Zn2PN3 [Cmc2_1] by r2SCAN meta-GGA -> ΔH_f -0.55 eV/atom